| formula | symmetry | system | method | remark | result |
|---|---|---|---|---|---|
| zincblende GeSi | - | interstitial H atom, chemically ordered alloy, defect charge +1 | r2SCAN | such values missed their lab check; one k-point can split like atoms by about 0.3 eV; the frozen core may make Si's shifts 10 to 20% too large | initial-state Si 2p binding-energy shift from the perfect crystal (one atom 1.6 Å from the defect's centre) 0.72 eV; initial-state Si 2p binding-energy shift from the perfect crystal (mean over 2 atoms 3.1 Å from the defect's centre) 0.35 eV; initial-state Si 2p binding-energy shift from the perfect crystal (one atom 3.2 Å from the defect's centre) 0.36 eV; initial-state Si 2p binding-energy shift from the perfect crystal (mean over 4 atoms 4.1 Å from the defect's centre) 0.28 eV |
| a single Cl adatom on graphene | - | - | r²SCAN+rVV10 | not checked against measurements | adsorption energy from the free atom (negative if bound) -0.870 eV |
| gas-phase dissociative ionization e⁻ + CH2OMe → HCHO⁺ + CH3 + 2 e⁻ | - | parent molecule: methoxymethyl radical | CCSD(T)//ωB97X-D3(BJ) | not checked against measurements | thermochemical threshold energy at 0 K 11.14 eV |
| amorphous In$_2$O$_3$ | - | O atom (bonded to 4 In at 2.08 to 2.27 Å), pristine, quenched model 3 | LAK on r²SCAN geometries | such values missed their lab check; a learned potential made the glass | quadrupole coupling C_Q of ¹⁷O -2.04 MHz |
| amorphous In-Ga-Zn oxide (In:Ga:Zn = 1:1:4) | - | O atom (bonded to 2 In and 2 Zn at 1.93 to 2.19 Å), defect-free, quenched sample 2 | r²SCAN with semicore states | such values missed their lab check; a learned potential made the glass | quadrupole coupling C_Q of ¹⁷O 3.10 MHz |
| bare Co(0001) slab | - | reaction Ru(tmm)(CO)3 → C7H5O3Ru* + H* (by C-H scission; Ru(tmm)(CO)3 = tricarbonyl(trimethylenemethane)ruthenium) at a full inhibitor layer of butanethiol (bound by BuSH → C4H9S* + ½ H2; 6.1 per nm²), less one molecule per cell,, slab cell with a surface area of 1.47 nm² | optB88-vdW//r²SCAN+rVV10 | not checked against measurements | reaction energy (from the separated reactants to the adsorbed products) 0.91 eV |
| H migration toward the Sc-terminated (010) face of ScSi from below | - | axes c < a < b, 1.7 H atoms/nm², from its most stable site 2.15 to 4.3 Å deep to that up to 2.15 Å deep, no tunneling | BEEF-vdW + harmonic transition-state theory on rescaled rev-vdW-DF2 geometries and vibrations | not checked against measurements; run without spin, though it may be magnetic | log10 of the rate constant in s⁻¹ (200 °C) 3.1; log10 of the rate constant in s⁻¹ (300 °C) 4.8; log10 of the rate constant in s⁻¹ (400 °C) 6.0 |
| Al$_2$O$_3$/In$_{0.5}$Ga$_{0.5}$As(001) with the substrate ending in a cation plane | - | O atom (bonded to 2 Al at 1.72 to 1.74 Å with an angle of 149°; 1.6 Å from the defect's centre; 5.1 Å into the amorphous Al2O3 from the interface) at an O vacancy (charge +2; 4.5 Å into the amorphous Al2O3 from the interface) in a stack | HSE06 ΔSCF | atoms' shifts narrowly missed their lab check; one small model of the interface; the alloy is an ordered stand-in | core-level O 1s binding-energy shift (relative to the same atom without the defect) 0.69 eV |
| Sn-substituted perovskite BaTiO$_3$ (1 Sn on Ti sites per 8 formula units) | - | monodomain R3m crystal, stress-free lattice, a ≤ b ≤ c in the pseudocubic frame, fixed-strain values at 0 K | LDA | the same calculation in r2SCAN+rVV10 missed its lab check; the cell is polar, so this may be a frozen ferroelectric's response | mean static permittivity 61.0; static permittivity along a 61.0; static permittivity along b 61.0; static permittivity along c 61.0 |
| Si | - | monovacancy, overall spin moment 0 μB when the defect charge is +2, 1 μB when it is +1 | r2SCAN | one charge would lose its carrier to a band; may be wrong, to judge by measurements; such values missed their lab check | relaxation energy (charge +2, from the geometry of charge +1) 0.08 eV; Huang Rhys factor (charge +2, from the geometry of charge +1) 4.6; effective phonon energy (charge +2, along the +2/+1 configuration coordinate) 16 meV; relaxation energy (charge +1, from the geometry of charge +2) 0.06 eV; Huang Rhys factor (charge +1, from the geometry of charge +2) 3.6; effective phonon energy (charge +1, along the +2/+1 configuration coordinate) 15 meV |
| OH-covered m-ZrO$_2$($\bar{1}$11) with 4.5 nm⁻² bridge-bonded OH, after one-for-one Br-for-OH exchange of 1.5 OH nm⁻² | - | A = 1.33 nm² per surface cell | r²SCAN+rVV10 | - | shift of the vacuum level from the unmodified surface (against the potential deep in the slab) 0.73 eV |
| non-crystalline Si$_3$N$_4$ with 4.3 surface NH$_2$ and 4.3 surface NH per square nanometer | - | reaction NH2* + Si(nBu)(OH)3 → C4H11O3Si* + NH3 (Si(nBu)(OH)3 = butyltrihydroxysilane), slab cell with a surface area of 1.16 nm² | ωB97M-V//r²SCAN+rVV10 | not checked against measurements; its edge-sharing tetrahedra may be unusually reactive; one patch of a glass that a learned potential made; the slab has a lower form | reaction energy (from the separated reactants to the adsorbed products) -1.81 eV; reaction energy (from the separated reactants to the separated products) -1.39 eV; desorption energy of the gaseous product 0.42 eV |
| Al$_2$O$_3$(0001) (α phase, clean surface) | - | surface O atom (bonded to 2 Al, and to Si of the adsorbate; 0.4 Å above the adsorbate-free surface's top heavy atom) beside reacted SiMe3(OMe) (split into C3H9OSi (on Al and O) and CH3 (on Al)), coverage 0.73 × 10¹⁴ cm⁻² | r²SCAN on r²SCAN+rVV10 geometries | other products may be lower | Bader charge of O (ground state) -1.67 e; Bader charge of O (with the core hole, counting its charge) -0.97 e |
| gaseous tetraethoxohafnium (Hf(OEt)4) | - | O atom (bonded to C and Hf; one of 4 alike), gas phase, single molecule | r²SCAN on r²SCAN+rVV10 geometries | - | Bader charge of O (ground state) -1.25 e; Bader charge of O (with the core hole, counting its charge) -0.70 e; range of the initial-state O 1s shifts over the like atoms (highest less lowest) 0.18 eV |
| non-crystalline Ga-Zn oxide of metal composition Ga:Zn = 1:2 | - | O atom (bonded to 1 Ga and 2 Zn; 3.54 Å from the defect) at an O vacancy (charge 0; the missing O was bonded to 2 Ga and 1 Zn; nearest metals Ga at 1.5 Å, Ga at 1.6 Å, Zn at 2.0 Å, Zn at 2.7 Å and Zn at 3.6 Å) | LAK on r²SCAN geometries | such values missed their lab check; a learned potential made the glass | quadrupole coupling C_Q of ¹⁷O 4.76 MHz |
| gas-phase reaction WF6 + cyclo[NHSiH2NHSiH2] → W(NHSiH2NHSiH2F)F5 | - | second reactant: a molecular model of a silazane ring of two Si; surface modeled: silicon nitride | ωB97M-V//ωB97X-D3(BJ) | not checked against measurements; a structure keeps a stray imaginary mode | reaction enthalpy at 298 K -135.1 kJ/mol; Gibbs energy of reaction at 100 °C and 1 bar -85.3 kJ/mol; Gibbs energy of reaction at 200 °C and 1 bar -70.4 kJ/mol; Gibbs energy of reaction at 300 °C and 1 bar -55.4 kJ/mol; Gibbs energy of reaction at 400 °C and 1 bar -40.4 kJ/mol |
| step in which adsorbed NH$_3$ and adsorbed O react to give adsorbed NH$_2$ and adsorbed OH on Ru(0001) | - | - | RPBE//rev-vdW-DF2 | not checked against measurements | reaction energy (each species adsorbed separately) 0.66 eV |
| bare Mo(110) | - | surface Mo atom (bonded to 10 Mo, and to O of the adsorbate; 0.1 Å above the adsorbate-free surface's top heavy atom; one of 2 alike) beside the adsorbed product of the step OMe* → H2C=O* + H* (earlier: OMe is adsorbed alone), coverage 0.89 per nm² | r²SCAN on r²SCAN+rVV10 geometries | the product may have lower forms | Bader charge of Mo (ground state) 0.23 e; Bader charge of Mo (with the core hole, counting its charge) -0.20 e; range of the initial-state Mo 3d5/2 shifts over the like atoms (highest less lowest) 0.15 eV |
| hydroxylated monoclinic HfO$_2$ ($\bar{1}$11) facet with 2.3 terminal OH and 2.3 μ-OH groups per nm² | - | O atom (bonded to C; accepting an H bond from O; one of 2 alike) of intact adsorbed W(CO)6, coverage 0.76 × 10¹⁴ cm⁻² | r²SCAN+rVV10 | a bond of the surface opens | bond length O-C 1.16 Å; hydrogen-bond length from H to its acceptor (accepted from O) 2.07 Å; height above the adsorbate-free surface's top heavy atom 2.2 Å |
| Ge | - | interstitial As atom, lowest-energy state along the hop path | DD-r²SCAN | a rival form or path lies close; the same calculation in r2SCAN missed its lab check | lowest principal value of the elastic dipole (positive if it expands the crystal) (charge 0) 8.0 eV; middle principal value of the elastic dipole (positive if it expands the crystal) (charge 0) 10.8 eV; highest principal value of the elastic dipole (positive if it expands the crystal) (charge 0) 21.4 eV |
| amorphous oxide with a metal composition of In:Ga:Zn = 1:3:6 | - | O atom (bonded to 1 Ga and 3 Zn at 1.88 to 2.17 Å), pristine, quenched model 4 | LAK on r²SCAN geometries | such values missed their lab check; a learned potential made the glass | quadrupole coupling C_Q of ¹⁷O 3.30 MHz |
| a-TiO$_2$ (4.1 OH/nm²) | - | bis(ethylcyclopentadienyl)ruthenium adsorbed on a full inhibitor layer of acetylacetone (enol) (bound by Hacac + OH* → C5H7O2* + H2O; 2.0 per nm²), less one molecule per cell,, slab cell with a surface area of 1.46 nm² | transition-state theory on ωB97M-V//r²SCAN+rVV10 | not checked against measurements; one patch of a glass that a learned potential made; with estimated vibrations | Arrhenius activation energy of molecular desorption (250 °C) 0.98 eV; log10 of the rate constant of molecular desorption in s⁻¹ (150 °C) 6.5; log10 of the rate constant of molecular desorption in s⁻¹ (250 °C) 8.8; log10 of the rate constant of molecular desorption in s⁻¹ (350 °C) 10.3 |
| non-crystalline Ga-Zn oxide of metal composition Ga:Zn = 1:5 | - | Zn atom (bonded to 4 O; 2.96 Å from the defect) at interstitial H (charge +1; as a hydroxyl; nearest metals Zn at 2.6 Å, Zn at 2.7 Å, Zn at 2.8 Å, Zn at 3.0 Å and Zn at 3.0 Å) | HSE06 on r²SCAN geometries | such values missed their lab check; a learned potential made the glass; includes a lasting rearrangement of the glass | quadrupole coupling C_Q of ⁶⁷Zn 19.2 MHz |
| O$_3$SrTi | Pm$\bar{3}$m, #221 | cubic perovskite structure, in tension along [110], other stresses relaxed | r2SCAN | in r2SCAN the structure is unstable, or nearly so, even before it's strained; run without spin, though a magnetic state lies lower at the highest stress | strain energy (at 1% tensile strain) 1.1 meV/atom; strain energy (at 2.5% tensile strain) 6.8 meV/atom; strain energy (at 5% tensile strain) 26.1 meV/atom; strain energy (at 7.5% tensile strain) 56.7 meV/atom; strain energy (at 10% tensile strain) 97.3 meV/atom; strain energy (at 12.5% tensile strain) 147.1 meV/atom |
| non-crystalline In-Ga oxide of metal composition In:Ga = 1:1 | - | Ga atom (bonded to 4 O; 2.75 Å from the defect) at interstitial H (charge +1; as a hydroxyl; nearest metals In at 2.7 Å, In at 2.7 Å, Ga at 2.8 Å, In at 2.8 Å and In at 2.9 Å) | HSE06 on r²SCAN geometries | such values missed their lab check; a learned potential made the glass; includes a lasting rearrangement of the glass | quadrupole coupling C_Q of ⁷¹Ga 15.4 MHz |
| the aqueous cleavage of the Nb-O bond of NbO(OH)2-ONbO(OH)2 (a cluster model of Nb2O5) by HF with H3O⁺ | - | 3 further explicit waters, etchant at 1 mol/L, its parts already together, a path on which the metal first binds the new group | LC-ωPBE-D3(BJ)/SMD//B3LYP-D4 | this method missed its lab check; the metal has fewer neighbors than in many solids, so may react far more easily than its film; the metal may hold too few waters; ωB97M-V's barriers on metals are below measured ones; forms with a further bridge, which can be much lower, were left out | Gibbs energy barrier at 25 °C (largest rise from the reactants or any minimum reached first) 31.7 kJ/mol; log10 of the Eyring rate per bond in s⁻¹ (25 °C, 1 mol/L of preassociated etchant) 7.2 |
| clean AlN(10$\bar{1}$0) surface | - | Cl atom (in AlCl2; bonded to Al, and to Al of the surface) of reacted AlCl3 (split into AlCl2 (on Al and N) and Cl (on Al)), coverage 1.08 × 10¹⁴ cm⁻² | r²SCAN on r²SCAN+rVV10 geometries | other products may be lower | Bader charge of Cl (ground state) -0.83 e; Bader charge of Cl (with the core hole, counting its charge) -0.05 e; adsorbate's gain of Bader electrons with the core hole (which overstates the charge transfer) 0.19 |
| beta-Ga$_2$O$_3$ | - | complex formed by an interstitial H atom and an Al dopant on a Ga site, charge +1, at a 6-fold site of Ga, Cs symmetry, atom: the defect's H, with 1 O as neighbours | r2SCAN | - | on-site force constant (stiffest axis, with all other atoms held) 45.6 eV/Å²; on-site force constant (middle axis, with all other atoms held) 3.69 eV/Å²; on-site force constant (softest axis, with all other atoms held) 1.21 eV/Å²; harmonic zero-point energy with H less that with D 89 meV |
| saddle point for the gas-phase TaCl$_5$ + N$_2$H$_4$ → Ta(NH$_2$NH)Cl$_4$ + HCl protonolysis reaction | - | step 1 of 2 along the singlet reaction coordinate | ωB97X-D3(BJ) | - | magnitude of the imaginary frequency 43 cm-1; Cl-H distance (additional bond between the two reactants) 1.99 Å; Cl-H Mayer bond order (additional bond between the two reactants) 0.24; total Hirshfeld charge on the first reactant's atoms -0.37 e |
| a free-standing (101) film of 8 cation layers cut from monoclinic (P21/c) Hf0.5Zr0.5O2 | - | Hf and Zr in alternate planes, bare | HSE06 on r²SCAN+rVV10 geometries | not checked against measurements | surface energy (mean of both faces) 1.63 J/m2; energy relative to the bulk monoclinic (P21/c) phase 522.7 meV per cation; magnitude of the difference between its faces' vacuum levels 0.01 eV |
| Ir(CH$_2$CHCCH$_2$)* → Ir* + CH$_2$CHCCH$_2$* on the Ir(111) surface | - | - | harmonic transition-state theory on optB88-vdW//rev-vdW-DF2 | the same calculation in rev-vdW-DF2 missed its lab check on barriers | log10 of the forward rate constant in s⁻¹ (200 °C) 6.9; log10 of the forward rate constant in s⁻¹ (300 °C) 7.8; log10 of the forward rate constant in s⁻¹ (400 °C) 8.5; log10 of the backward rate constant in s⁻¹ (300 °C, per site at unit coverages) 8.0 |
| amorphous In-Zn oxide (In:Zn = 1:1) | - | Zn atom (neighbours O at 2.03, 2.05, 2.06 and 2.08 Å; H at 1.82 Å; nearest metal Zn at 2.97 Å; 1.82 Å from the defect) at interstitial H (charge 0; as H on metal; nearest metals Zn at 1.8 Å, Zn at 1.8 Å, Zn at 2.9 Å, Zn at 3.1 Å and In at 3.6 Å) | r2SCAN | a learned potential made the glass; the isotropic part lacks core polarization; this form is never the stable one in HSE06 | isotropic ⁶⁷Zn hyperfine coupling -39.7 MHz; principal ⁶⁷Zn hyperfine value (smallest in size) -28.4 MHz; principal ⁶⁷Zn hyperfine value (middle in size) -37.5 MHz; principal ⁶⁷Zn hyperfine value (largest in size) -53.2 MHz |